DFT results

Si3Ge2Sn [P3m1], substitutional arsenic on the germanium site (site 1 of 2), dopant: As, 12.5%
functional: PBEsol
cell length a: 4.050 Å
lattice constant c: 9.778 Å
average bond length at the dopant site (4 nearest neighbors): 2.497 Å
relative change in volume per atom: 0.104 %

hafnium niobium sulfide (HfNbS4) [P-3m1], substitutional antimony on the niobium site, 1 in every 4 substituted
functional: r2SCAN+rVV10
density of states within about 0.4 eV of the Fermi energy: 0.232 states/eV per atom

yttrium scandium gallium nitride (Y2ScGaN4) [R3m], substitutional cadmium on the gallium site, 1 in every 4 substituted
functional: PET-OMat-S (machine-learned potential)
substitution energy: 1.8 eV

Cd2SeTe [R3m], substitutional sulfur on the selenium site, 1 in every 7 substituted
functional: r2SCAN
cell length a: 4.476 Å
lattice constant c: 21.93 Å
average bond length at the dopant site (4 nearest neighbors): 2.599 Å
relative change in volume per atom: -0.861 %

NbTiGeSi3 [C2]
functional: PBEsol
cell volume per atom: 14 Å³ per atom

SiO2 [P6_322], substitutional arsenic on the oxygen site (site 2 of 2), 1 in every 24 substituted
functional: PBE
cell length a: 5.076 Å
lattice constant c: 8.898 Å
average bond length at the dopant site (2 nearest neighbors): 2.273 Å
relative change in volume per atom: 2.116 %

WMoTe4 [P-6m2], neutral Te vacancy (next to 3 W), 24-atom cell, from the pure elements
functional: r2SCAN
remark: doubtful: it includes the strain energy of another functional's geometry
formation energy E_f: 3.2 eV

K3P [P63/mmc]
functional: PBE0@PBE
computed E_g^dir: 1.425 eV

L12 FeNi3(111) surface [Pm-3m], t_film = 4.1 Å
functional: LDA
remark: doubtful
spin polarization near the Fermi level: -69.86 %

TaWS4 [P-6m2]
functional: rev-vdW-DF2
cell length a: 3.245 Å
lattice constant c: 12.27 Å

InGaAlP3 [P3m1], (11-20) surface, 5.9 Å film
functional: PET-MAD-S 1.6 (machine-learned potential)
surface energy per unit area: 0.9 J m-2

hafnium zirconium nitride (HfZrN2) [P4/mmm]
functional: r2SCAN+rVV10
density of states within about 0.4 eV of the Fermi energy: 0.310 states/eV per atom
HfN–ZrN mixing energy (Fm-3m endmembers as reference): 4.373 meV atom⁻¹

Ti4LaPb2NaO12 [P-42m]
functional: PBE
average high-frequency dielectric constant: 7.492
long-wavelength refractive index n_∞ averaged over polarisation directions: 2.737

tantalum vanadium oxide (TaVO5) [P2_1/m], (010) surface plane, t_film = 9.3 Å
functional: r2SCAN+rVV10
electron affinity: 5.2 eV

rubidium bromide (RbBr) [Pm-3m], (110) surface plane, t_film = 22.4 Å
functional: HSE06@PBE
computed E_g^dir: 4.998 eV
experimental value: bulk RbBr (rock salt, Fm-3m): band gap = 7.2 eV (mostly low-temperature values)

Pa-Pt compound PaPt3 [P6_3/mmc], (0001) surface plane, t_film = 5.0 Å
functional: PBEsol
surface energy per unit area: 1.5 J m-2